Crystal & Space group & System & Theory & Bulk modulus B$_{0}$ [GPa] \\
\hline
YAlN$_{2}$ & P4/mmm, no. 123 & at 3 GPa & PET-OMAD-S (machine-learned potential) & 192 \\